With HSE06@PBE, we obtain for a sheet of BP an ionisation energy of 5.3 eV.
With DFT-PBE, we obtain for an atomically thin sheet of MoSSe (remark: doubtful) an ionisation energy of 6.0 eV.
Calculations on an atomically thin sheet of W2MoS3Se3 (uniaxial strain ε_yy = +1.2%, y in-plane and ⊥ shortest lattice vector) with BLYP (remark: doubtful) yield an ionisation energy of 5.2 eV.
With DFT (r2SCAN), we obtain for a sheet of TiCl3 (on the lattice of AlCl3) an ionisation energy of 5.6 eV.